Simulation summary

Cu(111) with 1.1 Br per nm² on its terrace, etch step *Cu + *Br → CuBr(g) (the Cu is an adatom, and takes Br from the terrace), 0.88 nm² cell / r²SCAN+rVV10 / Cu-Br distance at the transition state (a bond that the reaction forms): 3.12 Å / Cu-Br distance at the transition state (a bond that the reaction breaks, shorter of two): 2.52 Å / Cu-Br distance at the transition state (a bond that the reaction breaks, longer of two): 2.52 Å / lower bound on the transition state's imaginary frequency: 29 cm-1